We ran r2SCAN on a Ga atom (neighbours O at 1.82, 1.85, 1.88 and 1.88 Å; nearest metal Ga at 3.06 Å; 2.41 Å from the defect) at interstitial H (charge +1; as a hydroxyl; nearest metals Ga at 2.4 Å, Ga at 2.6 Å, In at 2.7 Å, Ga at 2.8 Å and Ga at 3.0 Å) in amorphous In-Ga-Zn-O (In:Ga:Zn = 2:3:1) (remark: such values missed their lab check; a learned potential made the glass) and found that its gallium-71 quadrupolar coupling C_Q is -14.6 MHz and its asymmetry ηQ of the quadrupole coupling tensor is 0.61.

When a Ga atom (neighbours O at 1.81, 1.86 and 1.87 Å; H at 1.63 Å; nearest metal Ga at 2.95 Å; 1.63 Å from the defect) at an O vacancy holding one H (charge +1; as H on metal; the missing O was bonded to 3 Ga and 1 Zn; nearest metals Ga at 1.8 Å, Ga at 2.0 Å, Ga at 2.4 Å, Zn at 2.6 Å and Ga at 3.6 Å) in amorphous In-Ga-Zn oxide (In:Ga:Zn = 1:4:1) is calculated with HSE06 on r²SCAN geometries (remark: such values missed their lab check; a learned potential made the glass), the gallium-71 quadrupolar coupling C_Q is -19.1 MHz and the asymmetry ηQ of the quadrupole coupling tensor is 0.62.

We ran HSE06 on r²SCAN geometries on a Ga atom (bonded to 4 O; 2.62 Å from the defect) at interstitial H (charge +1; as a hydroxyl; nearest metals Ga at 2.4 Å, Ga at 2.5 Å, Ga at 2.6 Å, Ga at 2.8 Å and Ga at 3.1 Å) in amorphous In-Ga-O with In:Ga = 1:5 (remark: such values missed their lab check; a learned potential made the glass; includes a lasting rearrangement of the glass) and found that its gallium-71 quadrupolar coupling C_Q is -9.2 MHz.

When a Ga atom (bonded to 4 O; 3.68 Å from the defect) at an O vacancy (charge +2; the missing O was bonded to 2 Ga and 1 Zn; nearest metals Ga at 1.6 Å, Ga at 2.0 Å, Zn at 2.0 Å, Zn at 3.0 Å and Zn at 3.4 Å) in amorphous Ga-Zn oxide (Ga:Zn = 1:1) is calculated with LAK on r²SCAN geometries (remark: such values missed their lab check; a learned potential made the glass; includes a lasting rearrangement of the glass), the gallium-71 quadrupolar coupling C_Q is 11.5 MHz.

When a Ga atom (bonded to 4 O; to 5 O without the defect; 2.35 Å from the defect) at an O vacancy (charge +2; the missing O was bonded to 1 In and 2 Ga; nearest metals Ga at 2.1 Å, Ga at 2.3 Å, In at 3.2 Å, In at 3.4 Å and Ga at 3.5 Å) in amorphous In-Ga-Zn oxide (In:Ga:Zn = 1:2:1) is calculated with HSE06 on r²SCAN geometries (remark: such values missed their lab check; a learned potential made the glass; the structure isn't a minimum in HSE06; includes a lasting rearrangement of the glass), the gallium-71 quadrupolar coupling C_Q is 35.6 MHz.

We ran HSE06 on r²SCAN geometries on a Ga atom (bonded to 4 O; 3.70 Å from the defect) at interstitial H (charge +1; as a hydroxyl; nearest metals Zn at 2.6 Å, In at 2.7 Å, In at 3.0 Å, In at 3.0 Å and In at 3.0 Å) in amorphous In-Ga-Zn-O (In:Ga:Zn = 2:1:1) (remark: such values missed their lab check; a learned potential made the glass; includes a lasting rearrangement of the glass; the sign means little, as η is near 1) and found that its gallium-71 quadrupolar coupling C_Q is 12.2 MHz.

When a Ga atom (bonded to 4 O at 1.82 to 1.88 Å) in amorphous In-Ga-Zn-O (In:Ga:Zn = 1:1:2) (defect-free quenched configuration #8) is calculated with r2SCAN (remark: such values missed their lab check; a learned potential made the glass), the gallium-71 quadrupolar coupling C_Q is -17.2 MHz and the asymmetry ηQ of the quadrupole coupling tensor is 0.49.

When a Ga atom (bonded to 4 O at 1.81 to 1.94 Å) in amorphous In-Ga-Zn oxide (In:Ga:Zn = 3:1:1) (defect-free, quenched sample 7) is calculated with r2SCAN (remark: such values missed their lab check; a learned potential made the glass), the gallium-71 quadrupolar coupling C_Q is 26.8 MHz and the asymmetry ηQ of the quadrupole coupling tensor is 0.85.

When a Ga atom (bonded to 5 O; 3.71 Å from the defect) at an O vacancy (charge +2; the missing O was bonded to 3 Ga; nearest metals Ga at 1.5 Å, Ga at 2.0 Å, Ga at 2.8 Å, Ga at 3.0 Å and Ga at 3.4 Å) in amorphous Ga-Zn-O with Ga:Zn = 5:1 is calculated with LAK on r²SCAN geometries (remark: such values missed their lab check; a learned potential made the glass), the gallium-71 quadrupolar coupling C_Q is 19.4 MHz.

We ran HSE06 on r²SCAN geometries on a Ga atom (bonded to 4 O at 1.83 to 1.90 Å) in amorphous In-Ga-Zn-O (In:Ga:Zn = 3:2:1) (defect-free quenched configuration #6) (remark: such values missed their lab check; a learned potential made the glass) and found that its gallium-71 quadrupolar coupling C_Q is 17.1 MHz.

We ran HSE06 on r²SCAN geometries on a Ga atom (bonded to 5 O; 3.46 Å from the defect) at an O vacancy (charge 0; the missing O was bonded to 4 Zn; nearest metals Zn at 1.6 Å, Zn at 1.8 Å, Zn at 1.9 Å, Zn at 2.6 Å and Ga at 3.5 Å) in amorphous In-Ga-Zn-O (In:Ga:Zn = 1:3:6) (remark: such values missed their lab check; a learned potential made the glass) and found that its gallium-71 quadrupolar coupling C_Q is -7.7 MHz.

When a Ga atom (bonded to 5 O; 2.82 Å from the defect) at interstitial H (charge -1; as a hydroxyl; nearest metals Ga at 2.5 Å, In at 2.6 Å, In at 2.7 Å, Ga at 2.8 Å and In at 3.5 Å) in amorphous In-Ga-O with In:Ga = 2:1 is calculated with r2SCAN (remark: such values missed their lab check; a learned potential made the glass; it may ionize in a larger cell; metals trap two of the electrons, and in HSE06 such forms are almost never as stable as charge +1; the sign means little, as η is near 1), the gallium-71 quadrupolar coupling C_Q is 13.9 MHz and the asymmetry ηQ of the quadrupole coupling tensor is 0.93.